Simulation summary

Task: estimate the r2SCAN+D3 result for As48Se52 glass (remark: a learned potential made the glass).
Answer: calculated gap without tail states 1.60 eV

Task: estimate the DFT-HSE06 result for Ge31Ga13Te44.8Se11.2 glass (remark: a learned potential made the glass).
Answer: calculated gap without tail states 1.50 eV

Task: estimate the DFT-HSE06 result for amorphous As24Se56.2Te19.8 (remark: a learned potential made the glass).
Answer: calculated gap without tail states 1.88 eV

Task: estimate the DFT-HSE06 result for As24Sb23Ge11.5Se30.3Te11.2 glass (remark: a learned potential made the glass).
Answer: calculated gap without tail states 1.63 eV

Task: estimate the DFT-HSE06 result for Ge37As20Se43 glass (remark: a learned potential made the glass).
Answer: calculated gap without tail states 1.76 eV

Q: What does r2SCAN+D3 give for amorphous As27Ge18Se46.8Te8.2 (remark: a learned potential made the glass)?
A: The calculated gap without tail states is 1.60 eV.